Calculated properties

The neutral point defect V_S (site 1 of 3) in a sheet of Nb2PtS6 (27-atom cell) was studied in HSE03 (remark: doubtful), where its WF equals 5.52 eV.
Within HSE06, the (10-10) face of In3Pd2Ca3Ge (space group P-62m, no. 189) (6.6 Å film) is found to have a WF of 2.93 eV.
The (100) face of NiNb8 (space group I4/mmm, no. 139) (9.6 Å film) was studied in r2SCAN, where its WF equals 3.64 eV.
Within r2SCAN, a (100) film of V2MnPd8 (about 13 Å thick (on the ordered crystal's own axes), with Ni for the outermost Pd) (remark: doubtful) is found to have a WF of 3.92 eV.
Within r2SCAN, the (001) surface of Sr2Ga3 (space group Cmcm) (10.8 Å film) is found to have a WF of 3.23 eV.
A sheet of CoSe (space group R-3m) (2 layers) was studied in r2SCAN, where its WF equals 4.49 eV.
The (110) face of GaPdY2 (space group Fm-3m, no. 225) (7.4 Å film) was studied in HSE06, where its WF equals 3.55 eV.
Within vdW-DF3-opt1, a slab model of the (110) surface of InAuMg (about 9 Å thick, with Hg for the outermost Au) is found to have a WF of 4.27 eV.